Computed values

At the DFT-PBEsol level, a (10-10)-oriented ScPd2Sn surface [P6_3/mmc, No. 194] (t_film = 3.9 Å) shows a workfunction of 4.00 eV.

At the DFT-PBEsol level, the (010) surface of Cu2O3 [Fdd2] (11.9 Å film) shows a workfunction of 6.70 eV.